First-principles data

formula, symmetry, functional, lowest optical phonon frequency at Γ (imaginary shown as negative) [cm⁻¹]
orthorhombic GdPd2Si, "Pnma, no. 62", SevenNet-0 (machine-learned potential), 38.18
hexagonal Ca2Pd3Sb, "P63/mmc, no. 194", PET-OMat-S (machine-learned potential), 58.82
monoclinic BaRu2O8, "C2/m, no. 12", DFT (PBEsol), 42.69
Ti5WRu4, P4/mmm, DFT (PBEsol), 63.59
Mg2Zr2Ti, I4/mmm, PET-MAD-S 1.6 (machine-learned potential), 91.44
trigonal RbGaSbH, "P3m1, no. 156", DFT (PBEsol), 72.19
CoNi2Zn, I4/mmm, DFT (PBEsol), 199.3
tetragonal V5Mo4Rh, "P4/mmm, no. 123", DFT (PBEsol), 52.73
trigonal Rh2NiZn3, "P-3m1, no. 164", MACE-MPA-0 (machine-learned potential), 63.80
Sb6STe8, Cm, rVV10, 30.29
orthorhombic Pt3Ni4, "Immm, no. 71", DFT (PBEsol), 66.61
orthorhombic TaW2B4, "Immm, no. 71", DFT (PBEsol), 131.2